1. reaction Ru(dmpd)2* → Ru(CH3C(CH2)CHC(CH2)CH2)(dmpd)* + H* on Ru(10-15) precovered with 1.2 dmpd per nm², 1.69 nm² cell, dmpd: 2,4-dimethylpentadienyl: r²SCAN+rVV10//rev-vdW-DF2 (remark: the same calculation in rev-vdW-DF2 missed its lab check on clean surfaces' barriers; it binds differently on the clean surface) change in transition-state energy from the clean surface, with both energies relative to the gas 1.30 eV
2. elementary step Mo((CH$_3$)$_3$CN)2(N(CH$_3$)$_2$)2(ads) → Mo((CH$_3$)$_3$CN)2(CH$_3$NCH$_2$)(N(CH$_3$)$_2$)(ads) + H(ads) on NH-precovered Mo(321) (9.0 NH nm⁻²), 1.67 nm² cell: optB88-vdW//rev-vdW-DF2 (remark: the same calculation in rev-vdW-DF2 missed its lab check on clean surfaces' barriers; the layer rearranges into a higher form than its reference, and a lower one may exist; the search may have missed a lower arrangement of the layer; the clean surface's value is doubtful) change in transition-state energy from the clean surface, with both energies relative to the gas 2.47 eV
3. Rh(acac)3* → Rh(acac)2* + acac* step on rhodium (211) bearing 0.6 adsorbed CH$_3$ per nm², 1.78 nm² cell, acac: acetylacetonate: r²SCAN+rVV10//rev-vdW-DF2 (remark: the same calculation in rev-vdW-DF2 missed its lab check on clean surfaces' barriers; the energy of spin polarization is rev-vdW-DF2's; DFT didn't follow the whole path; the slab's lower magnetic state isn't used; the clean surface's value is doubtful) change in transition-state energy from the clean surface, with both energies relative to the gas 0.01 eV
4. the reaction Ir(cod)(Cp)* → Ir(Cp)* + cod* on Ir(111) precovered with 5.6 CO per nm², 1.61 nm² cell, cod: 1,5-cyclooctadiene: r²SCAN+rVV10//rev-vdW-DF2 (remark: the same calculation in rev-vdW-DF2 missed its lab check on clean surfaces' barriers; the barrier may be too high, as the path starts above the reactants' lowest state; DFT didn't follow the whole path; the clean surface's value is doubtful) change in transition-state energy from the clean surface, with both energies relative to the gas 0.27 eV